Simulation summary

Al6AgPdBa2 [R-3m]
functional: r²SCAN
closest Pd–Al contact distance: 2.47 Å
closest Ag–Al contact distance: 2.71 Å
closest Ba–Al contact distance: 3.59 Å

Zn2Au9Ca3 [Immm]
functional: r²SCAN
closest Au–Zn contact distance: 2.66 Å
NN Au–Au separation: 2.70 Å
closest Ca–Au contact distance: 3.12 Å

SnRh5Sc2Si2 [P4/mbm]
functional: r²SCAN
closest Rh–Si contact distance: 2.38 Å
closest Sc–Si contact distance: 2.70 Å
closest Rh–Sn contact distance: 2.76 Å

CrInZnSe4 [Imma]
functional: r²SCAN
closest Zn–Se contact distance: 2.46 Å
closest Cr–Se contact distance: 2.56 Å
closest In–Se contact distance: 2.70 Å

MnY3K4S8 [R-3m]
functional: r2SCAN+rVV10
closest Mn–S contact distance: 2.59 Å
closest Y–S contact distance: 2.73 Å
closest K–S contact distance: 3.12 Å

BiPd7Sb2 [I4/mmm]
functional: r²SCAN
closest Pd–Sb contact distance: 2.64 Å
closest Pd–Bi contact distance: 2.91 Å

CrAgSe2 [R-3m]
functional: r²SCAN
closest Cr–Se contact distance: 2.57 Å
closest Ag–Se contact distance: 2.88 Å

La3Ga3Al2 [Cmcm]
functional: r²SCAN
closest Ga–Al contact distance: 2.63 Å
closest La–Ga contact distance: 3.15 Å

PtAg8 [I4/mmm]
functional: r²SCAN
NN Ag–Ag separation: 2.85 Å
closest Pt–Ag contact distance: 2.87 Å

C13H12N4O9S [P-1]
functional: r2SCAN+rVV10
closest H–N contact distance: 1.02 Å
closest H–O contact distance: 1.03 Å
closest C–H contact distance: 1.08 Å
closest C–O contact distance: 1.22 Å
closest O–N contact distance: 1.23 Å
NN C–C separation: 1.38 Å

Sr2(PO4)I [P21/c]
functional: r²SCAN
closest P–O contact distance: 1.53 Å
closest Sr–O contact distance: 2.47 Å
closest Sr–I contact distance: 3.43 Å

Tl2CuS6 [C2/c]
functional: r2SCAN+rVV10
NN S–S separation: 1.97 Å
closest Cu–S contact distance: 2.24 Å
closest Tl–S contact distance: 3.05 Å